Compound; Symmetry; Functional; Result; expt.
ordered Zn0.25Hg0.75Te; Cm; DFT-PBEsol; mean distance between the zinc site and the 4 closest atoms 2.675 Å; -
rutile SnO2; P42/mnm; PBE0@PBE; calculated E_g^dir 3.475 eV; band gap = 3.6 eV (n-type)
Ag1 In1 La2 Sb4; P-4m2; DFT-PBEsol; density of states within about 0.2 eV of the Fermi energy 0.445 states/eV per atom; -
ordered SnSe0.25S0.75; Pm-3m; PET-OMat-S (machine-learned potential); volume 26 A^3/atom; -